Computed values

| Formula | System | Theory | Volumetric mass density [g/cm^3] | Mean distance to the closest neighbouring atom [Å] | Minimum first-shell distance around N [Å] | Distance from nitrogen to the furthest atom in its first coordination sphere [Å] | out-of-plane strain ε<sub>⊥</sub> for the (001) orientation [%] | expt. |
|---|---|---|---|---|---|---|---|---|
| c-boron nitride | biaxially strained by +0.5% in the (001) plane | DFT (PBEsol) | 3.485 | 1.566 | 1.566 | 1.566 | -0.230 | unstrained BN (cubic, zincblende, F-43m): density = 3.48 g/cm³ (theoretical density) |